Simulation summary

Q: What does DFT-PBE give for CaMn<sub>2</sub>O<sub>4</sub> [C2/c, monoclinic]?
A: The largest on-site spin moment is 3.406 Bohr magnetons.
Measurements on CaMn2O4 (orthorhombic, Pbcm) find an ordered moment of 3.6 μB (for Mn, 4.2 K).

Task: estimate the DFT-r2SCAN result for the (11-20) surface of WC-type NbN [P-6m2] (8.9 Å film).
Answer: vacuum work function 4.16 eV
Experiment gives NbN (phase not stated) a work function of 3.92 eV.